Computed values

DFT-PBEsol predicts that Al4AgYGe2 [R-3m, no. 166] has a DOS within ~0.2 eV of E_F of 0.208 states/eV per atom.
hybrid DFT (HSE06) gives a (11-20)-oriented surface of AgRh2Sr6 [P-31m, no. 162] (d_slab = 7.4 Å) (remark: doubtful) a DOS within ~0.2 eV of E_F of 0.491 states/eV per atom.
r2SCAN+SOC gives a (010)-oriented surface of Sn2Pt [P2_1/c, no. 14] (d_slab = 6.6 Å) a DOS within ~0.2 eV of E_F of 0.488 states/eV per atom.
DFT (r2SCAN) predicts that AuZrGe2 [P4/nmm, no. 129] has a DOS within ~0.2 eV of E_F of 0.376 states/eV per atom.